monoclinic HfO<sub>2</sub> (space group P2<sub>1</sub>/c), W<sub>Hf</sub> defect, net spin 1 μB at charge +1 and 2 μB at charge 0 by HSE06 + one-dimensional multiphonon theory (remark: other routes probably dominate; such values missed their lab check badly, and real capture can be far faster) => direct MPE electron capture cross section at 300 K (initial charge +1) 3e-18 cm², direct MPE electron capture cross section at 150 K (initial charge +1) 1.8e-18 cm², direct MPE electron capture cross section at 450 K (initial charge +1) 7.7e-18 cm², direct multiphonon rate coefficient for electron capture at T = 300 K into the defect with initial charge q = +1 2.8e-11 cm³/s, apparent activation energy for thermally activated electron capture, from σ<sub>n</sub>(T) near 300 K, capture at charge +1 0.05 eV